- monoclinic HfO2, Mo interstitial, N↑ − N↓ equivalent to 0 μB at q = 0 and 1 μB at q = -1, higher-lying local minimum at q = 0: hybrid DFT (HSE06) (remark: a lower electronic state was found; the carrier changes its orbital on the way; from an extrapolated curve; such barriers missed their lab check, and real ones can be far lower) classical activation energy for electron capture at charge 0, from the CC diagram 0.07 eV